Simulation summary

A Ta atom (in Cl4H5HfN3Ta; bonded to 2 N and 4 Cl) of the adsorbed product of the step Hf-N-H* + TaCl5 → Hf-N-TaCl4* + HCl (earlier: HfCl4 binds at N-H and loses Cl as HCl, then NH3 replaces the grafted group's Cl with NH2, releasing HCl (three times)) on β-Si3N4(0001) surface with 6.0 NH2 and 6.0 NH groups per nm² (surface coverage 0.67 nm⁻²) was studied in HSE06 ΔSCF on r²SCAN+rVV10 geometries (remark: not checked against measurements; the product may have lower forms; less sure for a transition metal in a compound), where its tantalum 4f7/2 core-electron binding energy shift (ΔCEBE) from Ta bonded to 5 Cl in gaseous TaCl5 equals -4.42 eV.
A Ta atom (bonded to 5 Cl, and to O of the surface) of intact adsorbed TaCl5 on dried amorphous SiO2, with strained, exposed Si and 1.4 free OH per nm² (coverage 0.69 per nm²) was studied in HSE06 ΔSCF on r²SCAN+rVV10 geometries (remark: not checked against measurements; one small patch, and a learned potential made the glass; the surface is metastable, as it has a lower form; at best metastable, as a reacted form is lower; a bond of the surface opens; less sure for a transition metal in a compound), where its tantalum 4f7/2 core-electron binding energy shift (ΔCEBE) from Ta bonded to 5 Cl in gaseous TaCl5 equals -2.28 eV.
A Ta atom (bonded to 5 N, and to O of the surface) of intact adsorbed Ta(NMe2)5 on bare a-InGaZnO4 surface (surface coverage 0.86 nm⁻²) was studied in r²SCAN ΔSCF on r²SCAN+rVV10 geometries (remark: not checked against measurements; one small patch, and a learned potential made the glass; partly dissociated, with a bond stretched by over 18%; at best metastable, as a reacted form is lower; a bond of the surface opens; less sure for a transition metal in a compound), where its core-level Ta 4f7/2 binding-energy shift (relative to Ta bonded to 5 N in gaseous Ta(NMe2)5) equals 1.29 eV, its initial-state part of the Ta 4f7/2 shift (relative to Ta bonded to 5 N in gaseous Ta(NMe2)5) equals 2.08 eV and its final-state (screening) part of the Ta 4f7/2 shift (relative to Ta bonded to 5 N in gaseous Ta(NMe2)5) equals -0.79 eV.
A surface Ta atom (bonded to 5 N, and to O of the adsorbate; 0.6 Å below the adsorbate-free surface's top heavy atom; one of 2 alike) beside intact adsorbed acetic acid on distorted form of the adsorbate-free c-TaN(100) surface (surface coverage 0.65 nm⁻²) was studied in PBEsol ΔSCF on r²SCAN+rVV10 geometries (remark: its lab check passed, but had no case like this; the thin slab distorts; the surface is metastable, as it has a lower form; the slab is probably too thin, so it may be 0.4 eV off; at best metastable, as a reacted form is lower), where its Ta 4f7/2 chemical shift referenced to the substrate's own Ta 4f7/2 line equals -0.13 eV.
Within PBEsol ΔSCF on r²SCAN+rVV10 geometries, a Ta atom (in C8H24N4Ta; bonded to 4 N, and to Co and Si of the surface) of reacted Ta(NMe2)5 (split into C8H24N4Ta (on Co and Si) and C2H6N (on Si)) on clean Si-Co-Si trilayer-terminated CoSi2(111) (surface coverage 0.91 nm⁻²) (remark: not checked against measurements; other products may be lower; less sure for a transition metal in a compound) is found to have a core-level Ta 4f7/2 binding-energy shift (relative to Ta bonded to 5 N in gaseous Ta(NMe2)5, after adding the adsorbate-free surface's work function) of 0.18 eV.
A Ta atom (bonded to 5 F, and to Rh of the surface) of intact adsorbed TaF5 on clean Rh(111) (surface coverage 1.01 nm⁻²) was studied in r²SCAN ΔSCF on r²SCAN+rVV10 geometries (remark: not checked against measurements; less sure for a transition metal in a compound), where its EB(Ta 4f7/2) + Φ(adsorbate-free surface) − EB(Ta 4f7/2 of Ta bonded to 5 F in gas-phase TaF5) equals -4.75 eV, its initial-state component of the Ta 4f7/2 XPS chemical shift with respect to Ta coordinated by 5 F in gaseous TaF5, after addition of the adsorbate-free substrate's work function equals -1.00 eV and its screening contribution to the Ta 4f7/2 binding energy shift with respect to Ta bound to 5 F in gaseous TaF5, with the work function of the adsorbate-free surface added equals -3.75 eV.
A Ta atom (bonded to 5 Cl, and to O of the surface) of intact adsorbed TaCl5 on amorphous HfO2 with 6.7 OH groups/nm² (surface coverage 0.84 nm⁻²) was studied in r²SCAN ΔSCF on r²SCAN+rVV10 geometries (remark: not checked against measurements; one small patch, and a learned potential made the glass; a bond of the surface opens; less sure for a transition metal in a compound), where its tantalum 4f7/2 core-electron binding energy shift (ΔCEBE) from Ta bonded to 5 Cl in gaseous TaCl5 equals -2.67 eV, its initial-state contribution to the tantalum 4f7/2 chemical shift from tantalum with 5 bonded chlorine neighbours in TaCl5 vapour equals -1.69 eV and its core-hole screening part of the Ta 4f7/2 CLS relative to Ta coordinated to 5 Cl in an isolated TaCl5 molecule equals -0.98 eV.
Within HSE06 ΔSCF on r²SCAN+rVV10 geometries, a Ta atom (bonded to 5 N) of intact adsorbed Ta(NMe2)5 on clean Si(100)-p(2×2) with buckled dimers (surface coverage 0.85 nm⁻²) (remark: not checked against measurements; partly dissociated, with a bond stretched by over 18%; at best metastable, as a reacted form is lower; less sure, as electrons probably drifted into a level that the hole pulls down; less sure for a transition metal in a compound) is found to have a core-level Ta 4f7/2 binding-energy shift (relative to Ta bonded to 5 N in gaseous Ta(NMe2)5) of 1.56 eV.